Computed values

Formula & Symmetry & System & Functional & Remark & Result \\
\hline
monoclinic HfO2 & P21/c & Co on Hf's site, charge -1, spin 2, about C1 symmetry, nucleus: Co with 5 O at 1.92 to 2.26 Å, part of the defect and with the most spin & DD-PBE0 on HSE06 geometries & not checked against measurements; the sign means little, as η is near 1 & quadrupole coupling eQVzz/h of ⁵⁹Co 181 MHz \\
Si & - & defect pair of a substitutional Ge dopant and a Co interstitial, charge +1, spin 1, about C2v symmetry, nucleus: Co with 9 Si at 2.42 to 2.75 Å and 1 Ge at 2.77 Å, part of the defect and with the most spin & r2SCAN on HSE06 geometries & not checked against measurements & quadrupole coupling eQVzz/h of ⁵⁹Co 2.71 MHz \\
4H-SiC & - & Co interstitial, 4H polytype, charge 0, spin 1/2, about Cs symmetry, nucleus: Co with 4 C at 1.94 to 2.03 Å and 6 Si at 2.20 to 2.32 Å, part of the defect and with the most spin & PBEsol on HSE06 geometries & not checked against measurements; this charge is never the stable one & quadrupole coupling eQVzz/h of ⁵⁹Co 79.8 MHz \\
GaN & - & Co interstitial, charge +1, spin 1, about C3v symmetry, nucleus: Co with 6 N at 2.13 to 2.41 Å and 6 Ga at 2.26 to 2.56 Å, part of the defect and with the most spin & HSE & not checked against measurements & quadrupole coupling eQVzz/h of ⁵⁹Co -11.8 MHz; field-gradient asymmetry η 0.00 \\